First-principles data

With transition-state theory on PBEsol, we obtain for a single Cu adatom at a close-packed Cu(100) step with Ru occupying half of the edge sites in alternation (remark: the same calculation in r2SCAN+rVV10 missed its lab check on barriers; the added element's arrangement is assumed) a rate per path of hopping along the step's foot (25 °C) of 7.6e+06 s⁻¹, a rate per path of hopping along the step's foot (100 °C) of 1.1e+08 s⁻¹, a rate per path of hopping along the step's foot (250 °C) of 2.1e+09 s⁻¹ and a rate per path of hopping along the step's foot (400 °C) of 1.1e+10 s⁻¹.